First-principles data

PBE0-D3(BJ) run on gaseous SiF4(thf), thf: tetrahydrofuran finished: d_min(Si-F), central atom to ligand = 1.577 Å, longest center-to-ligand Si-F distance = 1.589 Å, Si-O internuclear separation (center-ligand) = 2.243 Å, q(Si) of the central atom, IAO = 2.09 e, QTAIM atomic charge q(Si) at the central atom = 3.35 e
PBEsol ΔSCF on r2SCAN+rVV10 geometries run on pristine NiAl(110), O atom (bonded to O, and to Al and Ni of the surface; one of 2 alike) of intact adsorbed O3, surface concentration Γ = 1.08 nm⁻² (remark: its lab check passed, but had no case like this; at best metastable, as a reacted form is lower) finished: O 1s binding energy (referenced to the Fermi level, calibrated to one measured line) = 531.61 eV
r2SCAN meta-GGA run on low-density amorphous structure of InGaZnO4 at 4.75 grams per cubic centimetre, Zn atom (neighbours O at 1.91, 1.91 and 2.08 Å; H at 1.68 Å; nearest metal Ga at 3.12 Å; 1.68 Å from the defect) at interstitial H (charge -1; as H on metal; nearest metals Zn at 1.7 Å, In at 1.9 Å, In at 3.4 Å, Zn at 3.5 Å and Ga at 3.5 Å) (remark: such values missed their lab check; a learned potential made the glass; usually not the lowest form at this charge; includes a lasting rearrangement of the glass) finished: electric quadrupole interaction constant C_Q(⁶⁷Zn) = -20.9 MHz, quadrupolar asymmetry parameter η_Q = 0.70
r2SCAN meta-GGA run on W(110)/a-HfO2/W(110) MIM stack with an additional O areal density of 6.2 nm⁻², interface #2 (remark: one small model of the interface) finished: areal density of electrode–oxide W-Hf bonds = 0.9 per nm², mean interfacial bond length d(W-Hf), electrode to oxide = 3.38 Å, areal density of electrode–oxide W-O bonds = 29.9 per nm², mean interfacial bond length d(W-O), electrode to oxide = 2.15 Å
r2SCAN+rVV10 run on α-cristobalite SiO2(101) with 4.9 single silanols per nm², after replacing 2.5 OH per nm² by F, 1.63 nm² supercell (remark: from a provisional projection) finished: ICOHP(F-Si), mean for added F bonded to 1 Si = -9.11 eV, mean ICOBI per F–Si bond, added F with 1 Si neighbours = 0.68
r2SCAN+SOC + Boltzmann transport with a constant mean free path run on InLa2Si2 (space group Pbam), r2SCAN-relaxed structure, c < a < b (remark: the same calculation in r2SCAN missed its lab check; so anisotropic that a polycrystal's value can lie far from the mean) finished: Hall carrier density at 295 K from the absolute value of the average Hall coefficient = 0.509 ×10²² cm⁻³, carrier Hall mobility normalised to a mean free path of 1 nm at 295 K = 3.70 cm²/Vs
DD-PBE0 on HSE06 geometries run on B4 ZnO, In on the Zn site neighboring a missing Zn atom, charge +1, spin 1, about Cs symmetry, nucleus: Zn with 4 O at 1.94 to 2.00 Å, 2.0 Å from the atom with the most spin, mean of 2 alike, the lower in isotropic coupling's size of 2 such finished: quadrupole coupling constant of ⁶⁷Zn = 16.8 MHz, spin-up minus spin-down electron count in the atom's Voronoi cell = 0.006 electrons
ωB97M-V//ωB97X-D3(BJ) run on the gas-phase dissociation CH2ClI⁺ → CHClI⁺ + H (remark: not checked against measurements) finished: D(0 K) = 2.40 eV
RPBE//rev-vdW-DF2 run on transfer of one O atom from adsorbed cyclo[CH(O)CHCHCHCHCH] to the Ru(10-11) surface to leave adsorbed C6H6 finished: reaction barrier measured from the adsorbed reactant = 0.48 eV
B3LYP-D4/C-PCM with no outer waters run on aqueous [Ru(C3H3O4)(H2O)4]²⁺ ion, octahedral, doublet, ligand bound by 2 carboxyl O, protonated at carboxyl O; ligand, in any protonation state: malonate finished: maximum harmonic frequency ω_max = 3786 cm^-1
r2SCAN meta-GGA run on amorphous In-Zn-O with In:Zn = 2:1, O atom (bonded to 3 In and 1 Zn; to 1 In and 2 Zn without the defect; 2.63 Å from the defect) at interstitial H (charge -1; as H on metal; nearest metals Zn at 1.6 Å, Zn at 1.7 Å, In at 3.0 Å, Zn at 3.3 Å and In at 3.4 Å) (remark: not checked against measurements; a learned potential made the glass; usually not the lowest form at this charge; without the cell's charged background, about 0.2 eV higher per unit of positive charge; with the core hole its sign may differ) finished: ΔE_B(O 1s, initial state) with respect to the pristine-film O average = -0.24 eV, change in the atom's initial-state O 1s binding energy on introducing the defect = -0.03 eV
CCSD(T)//ωB97X-D3(BJ) run on the gas-phase ion-pair formation e⁻ + CH2=NH → HCNH⁺ + H⁻ + e⁻, parent molecule: methanimine (remark: not checked against measurements) finished: 0 K thermochemical limit for the reaction = 10.36 eV